Q: What does PBEsol give for monoclinic Hf4PtCd [C2/m]?
A: The lattice constant a is 11.71 Å, the lattice constant b is 3.250 Å, the lattice constant c is 6.487 Å, the density is 14.27 g/cm³, the mean distance to the nearest neighbour is 2.900 Å and the β of the conventional cell is 105.6 °.

Q: What does PBEsol give for antimony replacing tellurium (SbTe) in trigonal Zn6S4SeTe [P3m1] (1 in 4)?
A: The lattice constant a is 3.886 Å, the lattice constant c is 19.31 Å, the mean distance from the doped site to its 4 nearest neighbours is 2.532 Å and the change in volume per atom is -0.495 %.